First-principles data

Compound; Symmetry; System; Theory; Volume [Å³/atom]
Al₂NP; R3m; at a pressure of 7.5 GPa; revTPSS; 14